{"formula": "Sr8MgGa2 intermetallic", "sg": "C2/m", "xc": "r2SCAN meta-GGA", "product of resistivity and electron mean free path along the least favourable axis [×10⁻¹⁶ Ω m²]": 75.0, "charge-current spin polarization Pj [%]": 87}
{"formula": "calcium palladium silicide (Ca6PdSi2)", "sg": "P-62m", "xc": "r2SCAN meta-GGA", "product of resistivity and electron mean free path along the least favourable axis [×10⁻¹⁶ Ω m²]": 49.4, "charge-current spin polarization Pj [%]": 21}
{"formula": "MgTi2Pd4Zn intermetallic", "sg": "R-3m", "xc": "r2SCAN meta-GGA", "product of resistivity and electron mean free path along the least favourable axis [×10⁻¹⁶ Ω m²]": 10.6}
{"formula": "SrPt5 intermetallic", "sg": "P6/mmm", "xc": "r2SCAN meta-GGA", "product of resistivity and electron mean free path along the least favourable axis [×10⁻¹⁶ Ω m²]": 15.4}